Computed values

## HfK2BrI5 [I4mm, #107]
r²SCAN results
V/N: 41.7 Å³ per atom

## Sc2SeTe2 [R-3m]
r²SCAN+rVV10 results
V/N: 27.5 Å³ per atom

## RhCoMnHf [F-43m, #216]
PET-OMat-S (machine-learned potential) results
V/N: 14.9 Å³ per atom

## ZrHf2GeO8 [I-42m, #121]
PET-OMat-S (machine-learned potential) results
V/N: 11.1 Å³ per atom

## Ga2ScLa [P4/mmm, #123], +0.5% uniaxial strain along [001]
mBEEF results
V/N: 22.4 Å³ per atom

## Ti3MoAl2 [P-3m1]
r²SCAN results
V/N: 15.9 Å³ per atom

## AlHg2AgSe4 [I-42m, #121]
PBEsol results
V/N: 26.4 Å³ per atom

## Ga4N3As [P3m1, #156], -1.5% biaxial strain in the (10-10) plane
r²SCAN results
V/N: 13.5 Å³ per atom